{"formula": "Cd3Mg3Se5Te", "sg": "P3m1", "xc": "MACE-MPA-0 (machine-learned potential)", "softest optical mode frequency at q = 0 (negative if unstable) [cm^-1]": 22.98}
{"formula": "C2Mo3P", "sg": "R32", "xc": "r2SCAN meta-GGA", "formation energy per atom [eV per atom]": -0.17}
{"formula": "Cs5CuO2Te", "sg": "P4/mmm", "xc": "WC", "calculated minimum vertical band gap [eV]": 0.644}
{"formula": "ordered Ba0.5Sr1.5Zn", "sg": "P4mm", "case": "ε_[001] = +2%, uniaxial", "xc": "PBEsol+D3(BJ)", "cell volume per atom [A^3/atom]": 34.6}
{"formula": "MgAu2S4", "sg": "I41/a", "xc": "HSE06 hybrid DFT", "formation energy per atom [eV per atom]": -0.41}
{"formula": "yttrium oxyselenide", "sg": "P-3m1", "xc": "r2SCAN+rVV10", "cell volume per atom [A^3/atom]": 17.1}
{"formula": "CdGaNaO4Zn", "sg": "I-4", "xc": "MACE-MPA-0 (machine-learned potential)", "formation energy per atom [eV per atom]": -1.67}
{"formula": "Cl3F", "sg": "Cmc2_1", "case": "pressure: 8 GPa", "xc": "rVV10", "calculated band gap [eV]": 1.41}
{"formula": "Li2InAlTe4", "sg": "I-4", "xc": "WC", "remark": "doubtful: it includes the strain energy of another functional's geometry", "formation energy per atom [eV per atom]": -0.62}
{"formula": "15R-zinc sulphide", "sg": "R3m", "case": "+4.5% isotropic strain within the (0001) plane", "xc": "mBEEF", "remark": "doubtful: a label or description may not fit the structure that was computed", "calculated band gap [eV]": 2.65, "lab value": "ZnS (phase not stated): band gap = 3.8 eV (n-type)"}
{"formula": "quaternary Heusler MnCoNiSn", "sg": "F-43m", "case": "+1% biaxial strain in the (001) plane", "xc": "HSE06 hybrid DFT", "remark": "without LO-TO splitting", "top zone-centre optical mode [cm^-1]": 227}
{"formula": "RuCu2Al2", "sg": "P3m1", "xc": "DFT (PBEsol)", "cell volume per atom [A^3/atom]": 14.2}
{"formula": "Y2S", "sg": "P63mc", "xc": "DFT (PBEsol)", "cell volume per atom [A^3/atom]": 25.1}
{"formula": "cadmium tin selenide CdSnSe", "sg": "P3m1", "xc": "DFT-LDA", "remark": "without LO-TO splitting", "top zone-centre optical mode [cm^-1]": 143}
{"formula": "VTaCSe2", "sg": "P3m1", "case": "+0.75% biaxial strain in the (11-20) plane", "xc": "PBEsol+DMFT", "largest persistent d-electron local moment in the paramagnet [μ_B]": 0.068, "largest instantaneous d-electron local moment [μ_B]": 1.786, "ratio of the quasiparticle effective mass to the band mass": 1.126}
{"formula": "ZrFeRhGa intermetallic", "sg": "F-43m", "case": "pressure: 6 GPa", "xc": "SCAN", "cell volume per atom [A^3/atom]": 14.1}